{"formula": "RbCoRhSe3", "sg": "P21/m", "xc": "r²SCAN", "largest spin moment within a sphere [μB]": 2.18}
{"formula": "CoRh6Ga intermetallic", "sg": "C2/m", "xc": "r²SCAN", "largest spin moment within a sphere [μB]": 2.16}
{"formula": "CrCuAl2 intermetallic", "sg": "P4/mmm", "xc": "r²SCAN", "largest spin moment within a sphere [μB]": 2.79}
{"formula": "tricobalt tetrasulfide", "sg": "C2/m", "xc": "r²SCAN", "largest spin moment within a sphere [μB]": 0.46, "mean spin splitting in the top 1 eV of filled states [eV]": 0.031, "mean spin splitting in the bottom 1 eV of empty states [eV]": 0.039, "largest spin polarisation of a current [%]": 50, "best other order less best altermagnet [meV per magnetic atom]": -0.9}
{"formula": "ZnGdPO", "sg": "R-3m", "xc": "r²SCAN", "largest spin moment within a sphere [μB]": 6.85}
{"formula": "MnRuIr3 intermetallic", "sg": "C2/m", "xc": "r²SCAN", "largest spin moment within a sphere [μB]": 3.50}
{"formula": "Ti5VRh4 intermetallic", "sg": "P4/mmm", "xc": "r²SCAN", "largest spin moment within a sphere [μB]": 1.32}
{"formula": "barium calcium neptunium oxide Ba2CaNpO6", "sg": "P21/c", "xc": "r2SCAN+U", "largest spin moment within a sphere [μB]": 1.05, "best other order less best altermagnet [meV per magnetic atom]": -0.4}